[HISS] diamond cubic Si in Fd-3m, vacancy of Si next to a vacancy of Si, net spin 1 μB at charge -1 and 0 μB at charge -2 (remark: the spin is unsure; may be a broken-symmetry spin state; the carrier changes its orbital on the way; from an extrapolated curve; such barriers missed their lab check, and real ones can be far lower): classical capture barrier from the configuration-coordinate curves (hole capture at charge -2) = 1.66 eV
[HISS] monoclinic hafnium oxide, tellurium substitutional on oxygen, at the O site with 4 Hf neighbors (average distance 2.20 Å), spin moment 1 μB in the +5 charge state and 0 μB in the +4 charge state, with the +4 charge state in a metastable structure (remark: it has rearranged away from the named sites; one charge is never the lowest (negative U); an unsure charge correction; the host also self-traps holes; such barriers missed their lab check, and real ones can be far lower): classical capture barrier from the configuration-coordinate curves (hole capture at charge +4) = 0.12 eV, Marcus capture barrier (hole capture at charge +4) = 0.08 eV